wurtzite-structure GaN containing 12.5 at.% zinc and 4.17 at.% molybdenum relative to total cations, no applied stress, one SQS realization with cell contents Ga$_{40}$Zn$_6$Mo$_2$N$_{48}$ by LDA (remark: not checked against measurements) → unit-cell parameter a 3.174 angstrom, c-axis lattice parameter 5.154 angstrom
organosilicate glass (SiCOH) with 25% of its bridges as Si-CH$_2$-Si (Si$_{32}$C$_{16}$O$_{48}$H$_{32}$ model), reaction Si-C + HCl → Si-Cl + H-C of one molecule with one Si-C bond, site selected as typical, Si–C distance 1.84 Å, first shell of 3 O and 1 C for the attacked Si, 2 H and 2 Si for the leaving C, Si–C–neighbor angles 105°, 106°, 132° by transition-state theory on r2SCAN+rVV10 (remark: not checked against measurements; the glass is a bond-switching model; no tunnelling or back reaction) → log₁₀(k$_0$/s⁻¹) at 25 °C, with the zero-point term absorbed into the prefactor k$_0$ 10.7, log10(k/s⁻¹) at 400 °C, with the molecule already next to the bond -3.9, log₁₀ of the pseudo-first-order rate constant per bond in s⁻¹, in equilibrium with gas at 1 bar and 400 °C -7.7, log₁₀(k$_0$/s⁻¹) at 400 °C, with the zero-point term absorbed into the prefactor k$_0$ 11.2, log10(k/s⁻¹) at 900 °C, with the molecule already next to the bond 2.6, log₁₀ of the pseudo-first-order rate constant per bond in s⁻¹, in equilibrium with gas at 1 bar and 900 °C -1.9
Na$_2$Tl (space group C222$_1$), at the r2SCAN equilibrium geometry, lattice constants ordered a < c < b by r2SCAN + Boltzmann transport with a constant relaxation time (remark: this method missed its lab check on Hall coefficients for a constant mean free path; its Fermi surface is small, so slight doping could change this greatly) → ordinary R$_H$ at 295 K (H ∥ a, low-field limit, negative if electron-like) -59.6 ×10⁻¹⁰ m³/C, ordinary Hall coefficient R$_0$ at 295 K in a weak field parallel to b (negative for electron-like carriers) -148 ×10⁻¹⁰ m³/C, low-field ordinary Hall coefficient R$_H$ at 295 K for B ∥ c -200 ×10⁻¹⁰ m³/C, ordinary R$_H$ at 295 K (low-field limit, directional average, negative if electron-like) -136 ×10⁻¹⁰ m³/C
surface step Rh(CH$_3$NC(CH$_3$)NCH$_2$)(CO)$_2$* → Rh(CO)$_2$* + CH$_3$NC(CH$_3$)NCH$_2$* on the Rh(111) surface by optB88-vdW//rev-vdW-DF2 (remark: the same calculation in rev-vdW-DF2 missed its lab check; a bond is so stretched that an adsorbate may be little more than its pieces; a ligand is bound by another atom than usual) → activation energy from the adsorbed reactant 0.28 eV
CH$_2$N(ads) → CH$_2$(ads) + N(ads) on hexagonal MoSi$_2$(10$\bar{1}$1) (Si termination) by optB88-vdW//rev-vdW-DF2 (remark: the same calculation in rev-vdW-DF2 missed its lab check) → activation energy from the adsorbed reactant 0.96 eV
HfSiO$_4$ (space group I4$_1$/amd), oxygen divacancy ($\mathrm{V_{O}}$–$\mathrm{V_{O}}$), charge -1, spin 1/2, about C1 symmetry, nucleus: Hf with 7 O at 2.11 to 2.28 Å, 3.49 Å from the atom with the most spin by r2SCAN on HSE06 geometries (remark: this charge is never the stable one) → spin density integrated over the atom's Voronoi cell 0.139 electrons
reduced-density amorphous InGaZnO$_4$ (ρ = 4.75 g cm⁻³), O atom (bonded to 2 Ga and 1 Zn; 3.01 Å from the defect) at an O vacancy holding one H (charge +1; as H on metal; the missing O was bonded to 2 Ga and 1 Zn; nearest metals Ga at 1.7 Å, Ga at 1.9 Å, Zn at 2.3 Å, Ga at 3.6 Å and In at 3.8 Å) by r2SCAN (remark: such values missed their lab check; a learned potential made the glass) → oxygen-17 quadrupolar coupling C_Q 4.46 MHz, η (EFG) 0.67
indium cluster containing 6 atoms, supported on ruthenium(0001), most stable 3D or vertical isomer by r2SCAN+rVV10 (remark: the heaped form may be barely stable, or a saddle) → d$_{min}$(In-In) in the cluster 2.91 angstrom, closest contact with a surface Ru atom 2.62 angstrom, Bader charge transfer from the cluster to the support (positive when the cluster loses electrons) 1.24 e, net Hirshfeld spin moment of the cluster 0.0 Bohr magnetons, cluster–substrate binding energy excluding the relaxation of the detached cluster (positive = bound) 12.44 eV
amorphous In-Ga-Zn oxide (In:Ga:Zn = 2:1:1), In atom (bonded to 6 O; 3.03 Å from the defect) at interstitial H (charge -1; as a hydroxyl; nearest metals Zn at 2.5 Å, Ga at 2.8 Å, In at 2.8 Å, In at 3.0 Å and In at 3.0 Å) by HSE06 on r2SCAN geometries (remark: such values missed their lab check, which had only other elements; a learned potential made the glass; it may ionize in a larger cell; metals trap two of the electrons, and in HSE06 such forms are almost never as stable as charge +1) → indium-115 quadrupolar coupling C_Q 189 MHz
NiAl (space group Pm$\bar{3}$m), under [110] uniaxial tensile stress by RPBE (remark: past the first instability in r2SCAN) → σ$_{true}$ (tension, ε = 10%) 15.9 GPa, σ$_{true}$ (tension, ε = 12.5%) 18.4 GPa, σ$_{true}$ (tension, ε = 15%) 20.2 GPa, σ$_{true}$ (tension, ε = 17.5%) 21.5 GPa, σ$_{true}$ (tension, ε = 20%) 21.8 GPa, σ$_{true}$ (tension, ε = 22.5%) 21.7 GPa
Pd (space group Fm-3m), Cl migration by the interstitial mechanism by RPBE on rescaled r2SCAN geometries (remark: not checked against measurements; run without spin, though r2SCAN would give the crystal moments) → E$_m$ (3D diffusion, without ZPE) 0.31 eV, activation energy for three-dimensional migration including r2SCAN zero-point energy 0.30 eV
an isolated pair of neutral Ti atoms, lowest electronic state found, relative to the separate atoms by scalar-relativistic LDA (remark: not checked against measurements) → interaction energy at a separation of 1.8 Å -4.403 eV
RhClF$_5$···Al(CH$_3$)$_2$F product complex formed by gas-phase ligand exchange between RhF$_6$ and Al(CH$_3$)$_2$Cl, quartet state by ωB97X-D3(BJ) → spin density summed over the first reactant's atoms 1.80
the Σ35 (513)[11-2] symmetric tilt grain boundary in rock-salt TaC by r2SCAN → distance from the centre of the largest interstitial void to the nearest atomic nucleus 2.04 angstrom
reaction Si2* → 2 Si* on Si-terminated NiSi2(111) by harmonic transition-state theory on RPBE//rev-vdW-DF2 (remark: an adsorbate's atoms are at most weakly bonded to each other) → log10(k$_f$/s⁻¹) at 200 °C 11.9, log10(k$_f$/s⁻¹) at 300 °C 12.0, log10(k$_f$/s⁻¹) at 400 °C 12.1
clean Si(001)-2x1, reaction Si3H8(g) → SiH(SiH3)2* + H* (dissociative adsorption) at the two atoms of one dimer (bare Si and bare Si), 2.36 nm² slab cell by RPBE//r2SCAN+rVV10 (remark: not checked against measurements) → reactant adsorption energy (negative if bound) 0.19 eV, reaction energy ΔE, separated reactants → product -1.61 eV